DFT results

Task: estimate the GGA-PBE result for Pt1 Te1 (R-3m) (remark: doubtful: it includes the strain energy of another functional's geometry).
Answer: ΔE_f -0.33 eV per atom

Q: What does GGA-PBEsol give for La substituting for Ca in Na2CaOF2 (P4/mmm) (under +1% of biaxial strain in the (001) plane (on the ordered crystal's own axes), 1 in 4)?
A: The a-axis length is 4.693 Å, the c-axis lattice parameter is 4.621 Å, the average bond length at the dopant site (6 nearest neighbors) is 2.355 Å and the volumetric strain based on volume per atom is 1.793 %.

Task: estimate the PBE+D3(BJ) result for Ga1 La1 Te3 (P3m1).
Answer: mean atomic volume 34.5 Å³/atom

Q: What does revPBE give for a sheet of CrOBr?
A: The largest local spin magnetic moment μ_spin is 2.403 Bohr magnetons.